[hybrid DFT (HSE06)] MgZr4O9 (I-4, No. 82): theoretical smallest valence-to-conduction band separation at the same k-point = 5.63 eV
[r²SCAN+rVV10] In4As3S (I-42m, No. 121): E_f = -0.34 eV/atom
[DFT (r2SCAN)] BaHf8C2N8 (P2/m, No. 10): cell volume per atom = 13.8 Å^3/atom
[DFT (r2SCAN)] tetragonal yttrium oxyfluoride, neutral vacant O site (VO): change in total cell magnetization due to one vacancy = 0.00 μ_B
[DFT-PBEsol] Ca6Mg23 (Fm-3m, No. 225): bulk modulus B = 32 GPa
[DFT (r2SCAN)] CaRuO4 (Pbcn): E_f = -1.82 eV/atom
[hybrid DFT (HSE06)] Ba3La2Bi3 (P63/mcm): theoretical band gap Eg = 0.00 eV
[r²SCAN+U] Mg5Ni2O8 (Immm, No. 71): cell volume per atom = 9.6 Å^3/atom
[r²SCAN+rVV10] Mg2Sb4SiBr8 (P3m1, No. 156): E_f = -0.93 eV/atom
[DFT (r2SCAN)] CmZrO4 (Fd-3m, No. 227): ρ = 9.26 g/cm^3, decomposition energy (negative if stable) = 57 meV per atom, E_coh = 6.80 eV/atom
[r²SCAN+rVV10] Bi2O2S (I4/mmm): cell volume per atom = 17.5 Å^3/atom
[hybrid DFT (HSE06)] β-NaFeO2-type zinc germanium nitride: theoretical band gap Eg = 3.21 eV; vs lab value: band gap 3.3 eV (approximate value)
[DFT-PBEsol] La2AgPd5S8 (Pmmm, No. 47): ρ = 6.39 g/cm^3, DOS at the Fermi level = 0.29 per eV per atom
[DFT (r2SCAN)] VFe3B4 (Pmm2, No. 25): bulk modulus B = 248 GPa
[DFT (r2SCAN)] tau-Ni21Sn2B6, N interstitial (N_i): N binding energy (one added atom) = -1.15 eV, relaxation volume of one N interstitial = 9.4 Å^3, total magnetic moment of the cell with one extra N atom relative to the pristine cell = -0.88 μ_B
[DFT (r2SCAN)] Zr3AsSe (Pnma, No. 62), spin polarization neglected: E_f = -1.17 eV/atom
[DFT (r2SCAN)] lanthanum oxytelluride (La2O2Te) (I4/mmm, No. 139): ρ = 6.47 g/cm^3, decomposition energy (negative if stable) = -219 meV per atom, E_coh = 6.46 eV/atom
[HSEsol] MgZnBe2Te4 (I-4, No. 82): cell volume per atom = 25.9 Å^3/atom
[DFT (r2SCAN)] K2Ba5Nb8O26 (Cm): cell volume per atom = 14.3 Å^3/atom
[HSE06+D3] SrCu2GeS4 (I-42m, No. 121): total magnetic moment per atom = 0.00 Bohr magnetons per atom
[DFT (r2SCAN)] SiB12C2 (Cm, No. 8): total magnetic moment per atom = 0.00 Bohr magnetons per atom
[DFT (r2SCAN)] Mn2Fe5O2N6 (R3m): cell volume per atom = 10.6 Å^3/atom
[DFT (r2SCAN)] yttrium lithium fluoride (LiYF4) (I41/a, No. 88): ρ = 4.00 g/cm^3, decomposition energy (negative if stable) = -10 meV per atom, E_coh = 5.59 eV/atom; vs lab value: density 3.98 g/cm³ (scheelite)
[DFT (r2SCAN)] Ni6Zn5Sb2 (R-3m): theoretical band gap Eg = 0.00 eV
[r²SCAN+rVV10] (110)-oriented SnICl surface (Pca21, No. 29): surface energy γ = 0.17 J/m2
[DFT (r2SCAN)] Sc4MgRu6As6 (Im-3m) (remark: the magnetic order is undecided): maximum local magnetic moment = 0.17 μ_B, net magnetization = 0.04 T, absolute DOS spin polarization at EF = 20 %, energy advantage of parallel spin alignment over the best alternative arrangement = 2 meV per magnetic atom
[hybrid DFT (HSE06)] LuHf2O4N (Cmcm): theoretical band gap Eg = 5.20 eV
[DFT (r2SCAN)] Cu2AlO4 (Fd-3m), neutral O vacancy, O-rich: E_form = 1.52 eV
[DFT (r2SCAN)] (021)-oriented orthorhombic triiron boride surface: workfunction = 4.43 eV
[DFT (r2SCAN)] Ag2BeSiTe4 (I-4, No. 82): cell volume per atom = 28.1 Å^3/atom
[r²SCAN+rVV10] PdSnF8 (P-1), (100) surface: ionization potential (semilocal DFT) = 10.13 eV, EA (semi-local DFT) = 8.35 eV
[DFT (r2SCAN)] LaTaOF6 (P21): total magnetic moment per atom = 0.00 Bohr magnetons per atom